alpha-Al2O3 in R-3c, Hf on Al's site next to Mg on Al's site, charge +1, spin 1/2, about C1 symmetry by r2SCAN on HSE06 geometries -> spin population summed over all Al atoms -0.02 electrons, spin population summed over all Hf atoms 0.00 electrons, spin population summed over all Mg atoms 0.00 electrons, spin population summed over all O atoms 1.02 electrons
wurtzite AlN in P63mc, B on Al's site next to Sc on Al's site, charge -1, spin 1/2, about C1 symmetry by r2SCAN on HSE06 geometries -> spin population summed over all Al atoms 0.34 electrons, spin population summed over all B atoms 0.03 electrons, spin population summed over all N atoms 0.30 electrons, spin population summed over all Sc atoms 0.33 electrons